{"compound": "Au/Mo(110) (single adatom, 3% biaxial tensile strain)", "method": "r2SCAN+rVV10", "distance to the closest Mo atom at the transition state for the easiest surface hop [Å]": 2.62, "Δz from the clean surface's topmost atom, at the saddle point of the hop with the lowest activation energy [Å]": 2.14, "Bader charge at the transition state of the lowest-barrier hop [e]": -0.57, "abs(ms) of the adatom from Hirshfeld partitioning, saddle point of the lowest-barrier hop [μB]": 0.00}